[r2SCAN] Ir3La (R-3m), relaxed using the r2SCAN functional: average Fermi velocity = 2.88 ×10⁵ m/s
[r2SCAN] MoPt2-type Pt2W, r2SCAN-relaxed structure, a < b < c: average Fermi velocity = 6.70 ×10⁵ m/s
[r2SCAN] Y3SnC (Pm-3m), r2SCAN structure: average Fermi velocity = 4.55 ×10⁵ m/s
[r2SCAN] divanadium hydride (I41/amd), relaxed using the r2SCAN functional: average Fermi velocity = 4.18 ×10⁵ m/s
[PBEsol] hexagonal BaTiS3 (P63/mmc), r2SCAN structure (remark: its Fermi surface is small, so slight doping could change this greatly; it has a gap, or nearly one, in some functional, so may be no metal): average Fermi velocity = 2.50 ×10⁵ m/s
[r2SCAN + SOC] Bi4I (C2/m), r2SCAN-relaxed structure, b < c < a (remark: without dispersion, so weakly bound layers or chains may lie too far apart): average Fermi velocity = 4.18 ×10⁵ m/s
[r2SCAN + SOC] Ca2Hg (Pnma), r2SCAN structure, axes b < a < c: average Fermi velocity = 3.38 ×10⁵ m/s
[r2SCAN + SOC] Ni2Y (Fd-3m), relaxed using the r2SCAN functional: average Fermi velocity = 3.97 ×10⁵ m/s
[r2SCAN] CaGaPt (Pnma), r2SCAN-optimized geometry with lattice parameters b < a < c: average Fermi velocity = 5.56 ×10⁵ m/s
[r2SCAN] Ge6Ir7Sc4 (Im-3m), relaxed using the r2SCAN functional: average Fermi velocity = 3.45 ×10⁵ m/s
[LAK] Al2CMo3 (P4132), relaxed using the r2SCAN functional: average Fermi velocity = 2.29 ×10⁵ m/s
[r2SCAN] AgLuSi (P-62m), relaxed using the r2SCAN functional: average Fermi velocity = 3.88 ×10⁵ m/s
[PBEsol] Li2La2Si3 (Cmcm), r2SCAN structure, axes a < c < b: average Fermi velocity = 4.05 ×10⁵ m/s
[PBEsol] CSi3Y5 (P63/mcm), relaxed using the r2SCAN functional: average Fermi velocity = 2.25 ×10⁵ m/s
[HSE06] CSTi2 MAX phase, relaxed using the r2SCAN functional: average Fermi velocity = 5.46 ×10⁵ m/s
[HSE06] CoIn3 (P42/mnm), r2SCAN structure: average Fermi velocity = 5.83 ×10⁵ m/s